Calculated properties

Within LAK on r²SCAN geometries, an H atom (of a hydroxyl; nearest O at 0.985 and 1.81 Å; its O has In at 2.14 Å (which has 6 O), In at 2.21 Å (5 O)) at interstitial H (charge -1; as a hydroxyl; nearest metals In at 2.6 Å, In at 2.7 Å, In at 2.7 Å, In at 3.0 Å and In at 3.1 Å) in amorphous 4:1:1 indium-gallium-zinc oxide (remark: such values missed their lab check, which had only other elements; a learned potential made the glass; it may ionize in a larger cell; metals trap two of the electrons, and in HSE06 such forms are almost never as stable as charge +1) is found to have a ²H quadrupole coupling C_Q (eQV_zz/h) of 0.235 MHz and a quadrupolar asymmetry of 0.03. Within rev-vdW-DF2, Nb in place of one Co atom 2.1 Å below the Al/Co-terminated CoAl(110) surface (remark: run without spin, though it may be magnetic) is found to have a Nb height above the topmost atoms of the clean surface of -1.64 Å, an off-site relaxation distance of niobium of 0.50 Å, a nearest-neighbor Nb–Co distance of 2.37 Å, a nearest-neighbor Nb–Al distance of 2.64 Å, a net Bader charge of Nb of 0.21 e and a maximum relaxation distance of any host atom of 0.57 Å. Within RPBE, lattice diffusion of Pb in Rh (remark: the same calculation in r2SCAN missed its lab check) is found to have a substitutional Pb energy relative to the most stable Pb site there of 0.00 eV and a relative stability of the Pb_Rh–V_Rh pair (energy above the most stable Pb state there) of 1.20 eV. A C atom (in C7H11NZr; bonded to H, 2 C and Zr; one of 5 alike) of the adsorbed product of the step O-H* + O-Zr(C5H5)(NMe2)2* → (O)2Zr(C5H5)(NMe2)* + HNMe2 (earlier: ZrCp(NMe2)3 binds at O-H and loses NMe2 as HNMe2) on hydroxylated hexagonal La2O3(0001), with 10.0 OH per nm² (coverage 0.83 per nm²) was studied in r²SCAN on r²SCAN+rVV10 geometries (remark: one of several forms of this termination; the surface is metastable, as it has a lower form; the product may have lower forms; a little less sure, as it converged slowly), where its Bader atomic charge q(C) in the core-hole final state, hole charge counted equals -1.28 e and its adsorbate Bader electron gain in the core-hole state (overstates charge transfer) equals 0.20. Within rev-vdW-DF2, solid Mn(C2H12B2N)2 (C2H12B2N has SMILES [BH3-][N+]([BH3-])(C)C) (molecular crystal, space group I-42d, 4 formula units per primitive cell) is found to have an average Mn–B bond length of 2.368 Å, a closest intermolecular B···H contact of 2.86 Å, a shortest intermolecular H···H distance of 2.43 Å, a closest intermolecular C···H contact of 3.08 Å and a closest intermolecular Mn···C contact of 4.40 Å. Within PBEsol on r²SCAN+rVV10 geometries, a free-standing (0001) film of 6 cation layers cut from wurtzite (P63mc) GaN (2×2 cell, with 1 × (OH⁻ added on the positive face and H⁺ added on the negative face) per 35 Å² cell) (remark: not checked against measurements; unsure, as the film's gap is nearly or fully closed in r2SCAN+rVV10; without spin, though a triplet is lower in r2SCAN+rVV10; includes the effect of the field from its faces' net charge; it may have no barrier to the lower form; only metastable) is found to have a slab energy in excess of the bulk crystal and free H<sub>2</sub>O at 0 K, divided by the total area of both surfaces of 2.038 J m⁻², a formation energy from bulk wurtzite (P63mc) and free H<sub>2</sub>O molecules at 0 K of 372.3 meV per cation and an energy of reaction of the pristine film with H<sub>2</sub>O, per charge pair formed on its faces (negative if exothermic) of -4.591 eV. Within r2SCAN, vacancy-assisted Mo migration in Al1 Ir1 (space group Pm-3m) (on Al's site, paired with a vacancy of Al) is found to have a net atomic charge of Mo from Bader analysis, lowest-energy state of 0.93 e, a magnetic moment of the molybdenum atom in the minimum-energy configuration of 1.47 μB, a relaxation volume in the lowest-energy state of -1.4 Å3, a shortest Mo-Ir distance in the lowest-energy state of 2.61 Å and a shortest Mo-Al distance in the lowest-energy state of 2.96 Å. Within a mean-field microkinetic model on rev-vdW-DF2 (worse than guessing on published processes), thermal ALD of RuAl on Al-terminated RuAl(100) from Ru(Me-amd)2(CO)2, then Al(N(CH3)2)3, then H2 (doses: 10 Pa for 2 s then 100 Pa for 10 s then 100 Pa for 10 s, with 5 s purges, Me-amd: N,N'-dimethylacetamidinate) (remark: this model missed its lab check; depends on steps whose barriers are unknown; growth from the precursor alone may be false; the precursor already loosens a ligand as it lands; the model has no sink for the precursor's carbon, so any that stays limits growth; the cycles deposit an excess of the co-reactant's metal, with solid AlN favoured; the co-reactant alone keeps depositing its own metal) is found to have a net growth per cycle of aluminum at a deposition temperature of 300 °C of 4.2 atoms/nm². Substitutional Pd on the Al site in 2H-aluminum nitride (charge +2, spin 1/2, about Cs symmetry, nucleus: Al with 4 N at 1.87 to 1.96 Å, 3.21 Å from the atom with the most spin, mean of 2 alike) was studied in HSE06 (remark: the isotropic part lacks core polarization), where its smallest-magnitude principal value of the ²⁷Al hyperfine tensor equals 3.14 MHz, its intermediate-magnitude principal value of the ²⁷Al hyperfine tensor equals 3.75 MHz and its largest-magnitude principal value of the ²⁷Al hyperfine tensor equals 5.38 MHz. An O atom (bonded to 1 In and 2 Ga; 2.69 Å from the defect) at interstitial H (charge +1; as a hydroxyl; nearest metals Zn at 2.4 Å, Zn at 2.4 Å, In at 2.5 Å, In at 2.6 Å and Ga at 2.7 Å) in amorphous 2:1:2 indium-gallium-zinc oxide was studied in r2SCAN (remark: such values missed their lab check; a learned potential made the glass), where its ¹⁷O C_Q equals 4.77 MHz and its quadrupolar asymmetry equals 0.46. A Zn atom (bonded to 5 O; 3.66 Å from the defect) at an O vacancy with one H 2.8 Å away (charge -1; as H on metal; the missing O was bonded to 2 Ga and 2 Zn; the metals nearest to the vacant site are Ga at 1.5 Å, Ga at 1.6 Å, Zn at 2.5 Å, Zn at 2.8 Å and Ga at 3.6 Å) in low-density amorphous structure of InGaZnO<sub>4</sub> at 5.24 grams per cubic centimetre was studied in r2SCAN (remark: not checked against measurements; a learned potential made the glass; metals trap two of the electrons, and in HSE06 such forms are almost never as stable as charge +1; without the cell's charged background, about 0.2 eV higher per unit of positive charge; with the core hole its sign may differ), where its Zn 1s XPS binding energy shift (initial-state approximation) referenced to the mean of all Zn sites in the defect-free film equals -0.50 eV and its Zn 1s BE shift (initial state only, same atom, defective minus pristine) equals -0.17 eV. An In atom (bonded to 5 O; 2.93 Å from the defect) at an O vacancy with one H 4.3 Å away (charge +1; as H on metal; the missing O was bonded to 1 In and 2 Ga; the metals nearest to the vacant site are Ga at 1.9 Å, In at 2.0 Å, Ga at 2.3 Å, In at 2.9 Å and Ga at 3.5 Å) in amorphous indium-gallium oxide (1:2 In:Ga) was studied in LAK on r²SCAN geometries (remark: such values missed their lab check, which had only other elements; a learned potential made the glass), where its indium-115 quadrupolar coupling C_Q equals 265 MHz.